Simulation summary

Calculations on the (101) facet of Zr2FeGa8 (space group P4/mmm) with r²SCAN yield a surface energy of 1.18 J/m2.
With vdW-DF3-opt2, we obtain for Mg4TeSe2S (space group R3m) a formation energy of -1.20 eV/atom.
Calculations on a substitutional zinc impurity at the gallium site (Zn_Ga) in AgCdGaTe3 (space group I-42d) with the study of a defect in HSE06 (with r2SCAN's lattice and size correction) yield a defect's acceptor level by HSE06, above the valence-band top of 0.05 eV and a defect's deepest level by HSE06, from the nearer band edge of 0.05 eV.
With the study of a defect (r2SCAN, against HSE06's band edges, with one trapped carrier's self-interaction removed), we obtain for a substitutional yttrium impurity at the titanium site (Y_Ti) in Sr2Ti3O8 (space group C2/m) a defect's formation energy in mid-gap, under the growth that favours it of 1.36 eV.